Within WC, ScAlN<sub>2</sub> [C2/m] (+2% uniaxial strain along [100]) is found to have an energy relative to the unstrained cell of 5.665 meV/atom and a uniaxial stress, positive in tension of 9.115 GPa.
rhombohedral KNbO3 [R3m] (+1.6% biaxial strain in the (11-20) plane) was studied in GGA-PBEsol, where its energy relative to the unstrained cell equals 4.521 meV/atom and its mean in-plane stress, positive in tension equals 3.687 GPa.
SnGe<sub>5</sub>S<sub>2</sub>Te<sub>4</sub> [Cm] (-2% uniaxial strain along [100]) was studied in r²SCAN (remark: doubtful: the cells may differ in a second way, such as a distortion that only some of them made, so their differences needn't come from the stated change), where its energy relative to the unstrained cell equals -2.015 meV/atom and its uniaxial stress, positive in tension equals 1.787 GPa.
Within PET-MAD-S 1.6 (machine-learned potential), CsKZrF<sub>6</sub> [P312] (-4.5% biaxial strain in the (10-10) plane, other dimensions held) is found to have an energy relative to the unstrained cell of 11.64 meV/atom and a mean in-plane stress, positive in tension of -1.905 GPa.
Within HISS, PbSi<sub>4</sub>C [Imm2] (-3.6% uniaxial strain along [010], other dimensions held) (remark: doubtful) is found to have an energy relative to the unstrained cell of 13.73 meV/atom.
wurtzite BeO [P63mc] (+3.6% uniaxial strain along [1-100]) was studied in Tersoff (force field), where its energy relative to the unstrained cell equals 12.71 meV/atom and its uniaxial stress, positive in tension equals 15.14 GPa.
Within PET-OMat-S (machine-learned potential), V<sub>3</sub>Zn<sub>6</sub>Al<sub>2</sub>Ga [C2/m] (-2.25% biaxial strain in the (001) plane, other dimensions held) is found to have an energy relative to the unstrained cell of 14.07 meV/atom and a mean in-plane stress, positive in tension of -7.484 GPa.
Within PET-OMAD-S (machine-learned potential), IrRhPt<sub>10</sub> [I4/mmm] (+3% biaxial strain in the (001) plane) is found to have an energy relative to the unstrained cell of 17.66 meV/atom and a mean in-plane stress, positive in tension of 5.918 GPa.